First-principles data

amorphous SiO2 with 4.1 OH per nm², carrying the product of O-H* + Ru(tmm)(CO)3 → O-Ru(CO)3(tmm·H)*, H2 adsorbed, 1.45 nm² cell
functional: r2SCAN+rVV10
remark: one patch of a glass that a learned potential made; the slab has a lower form
nearest-neighbor distance from the molecule's H to surface O: 2.54 Å
net Bader charge of the adsorbed molecule: 0.00 e

Cu$_2$O(100) surface bearing 5.6 bridging OH groups per nm², representing the native oxide of copper, H2O adsorbed on a full inhibitor layer of acetylacetone (enol) (bound by Hacac + OH* → C5H7O2* + H2O; 2.8 per nm²), 1.43 nm² surface unit cell
functional: r2SCAN+rVV10
nearest-neighbor distance from the molecule's H to surface O: 1.72 Å
nearest-neighbor distance from the molecule's O to surface H: 1.89 Å
net Bader charge of the adsorbed molecule: -0.04 e

TiN(111), with a full layer of O in the places of the next N, and H on one O in three, carrying the product of O-H* + RuCp2 → O-Ru(C5H5)* + CpH, H2 adsorbed, 0.93 nm² surface unit cell
functional: r2SCAN+rVV10
nearest-neighbor distance from the molecule's H to surface O: 2.50 Å
net Bader charge of the adsorbed molecule: 0.00 e

native oxide of tungsten, modeled as amorphous WO$_3$ with 4.1 OH per nm², H2O adsorbed on a full inhibitor layer of (dimethylamino)trimethylsilane (bound by SiMe3(NMe2) + H* → SiC3H9* + C2H7N; 2.7 per nm²), 1.46 nm² surface unit cell
functional: r2SCAN+rVV10
remark: one patch of a glass that a learned potential made
nearest-neighbor distance from the molecule's H to surface O: 1.91 Å
net Bader charge of the adsorbed molecule: -0.01 e

NH$_2$/NH-terminated amorphous Si$_3$N$_4$ (4.3 and 4.3 groups/nm², respectively) following the adsorption step Mo(cht)(CO)$_3$ → Mo(cht)(CO)$_2$* + CO, H2 adsorbed, 1.16 nm² surface unit cell
functional: r2SCAN+rVV10
remark: one patch of a glass that a learned potential made; the slab has a lower form
nearest-neighbor distance from the molecule's H to surface O: 2.68 Å
net Bader charge of the adsorbed molecule: 0.00 e

a-HfO$_2$ (6.7 OH/nm²), methoxo(methyl)bis(methylcyclopentadienyl)hafnium adsorbed on a full inhibitor layer of (dimethylamino)trimethylsilane (bound by SiMe3(NMe2) + H* → SiC3H9* + C2H7N; 2.5 per nm²), less one molecule per cell,, 1.19 nm² surface unit cell
functional: r2SCAN+rVV10
remark: one patch of a glass that a learned potential made
nearest-neighbor distance from the molecule's H to surface O: 2.36 Å
elevation of the precursor's Hf above the highest non-hydrogen atom of the undisturbed layer: -0.9 Å
net Bader charge of the adsorbed molecule: -0.01 e

a-MoO$_3$ with 4.1 OH/nm² (Mo native oxide model), tricarbonyl(trimethylenemethane)ruthenium adsorbed on a full inhibitor layer of acetic acid (bound by AcOH + OH* → C2H3O2* + H2O; 4.1 per nm²), 1.46 nm² surface unit cell
functional: r2SCAN+rVV10
remark: a structure isn't fully relaxed; one patch of a glass that a learned potential made; the reference layer relaxed to a lower form
nearest-neighbor distance from the molecule's H to surface O: 2.37 Å
elevation of the precursor's Ru above the highest non-hydrogen atom of the undisturbed layer: 0.9 Å
net Bader charge of the adsorbed molecule: 0.02 e

a-Al$_2$O$_3$ (7.2 OH/nm²), HCOOH adsorbed, 1.11 nm² surface unit cell
functional: r2SCAN+rVV10
remark: includes a surface proton's move; one patch of a glass that a learned potential made; the slab has a lower form
nearest-neighbor distance from the molecule's H to surface O: 1.36 Å
nearest-neighbor distance from the molecule's O to surface H: 1.62 Å
maximum O-H bond elongation upon adsorption: 12 %
net Bader charge of the adsorbed molecule: -0.06 e